Computed values

Calculations on Co2 In3 Si1 in Fd-3m, cubic with DFT (PBE) yield a formation energy of 0.0 eV/atom.

Calculations on Pt1 S2 Se2 Sn1 in P2/m, monoclinic with r2SCAN+D3(BJ) yield a formation energy of -0.5 eV/atom.

Calculations on As1 Cd1 Cl1 Hg1 in R3m, rhombohedral with PET-MAD-S 1.6 (machine-learned potential) yield a formation energy of -0.4 eV/atom.

With DFT (LDA), we obtain for ZrWSn2S8 in C2/m a formation energy of -0.8 eV/atom.

Calculations on SrCo2Ga9 in P6/mmm with DFT (PBE) yield a formation energy of -0.3 eV/atom.

Calculations on Hf1 O6 Ru1 Sr2 in I4/m, tetragonal with DFT (LDA) yield a formation energy of -3.0 eV/atom.

With SevenNet-0 (machine-learned potential), we obtain for Ba1 Ge1 In2 Si1 in I4mm, tetragonal a formation energy of -0.3 eV/atom.

Calculations on Al2 La1 Lu1 O6 in P4/mmm, tetragonal with DFT (r2SCAN) yield a formation energy of -3.6 eV/atom.

With DFT (PBEsol), we obtain for Eu1 Hf1 K1 Nb1 O6 in F-43m, cubic a formation energy of -3.0 eV/atom.

With DFT (LDA), we obtain for Ge2 Sb1 Sc1 Te5 in P3m1, trigonal a formation energy of -0.4 eV/atom.

With DFT (r2SCAN), we obtain for InSc2Al3N6 in Amm2 a formation energy of -1.3 eV/atom.

With DFT (PBE), we obtain for C1 Ge1 O4 in P2, monoclinic (remark: doubtful: it includes the strain energy of another functional's geometry) a formation energy of -1.1 eV/atom.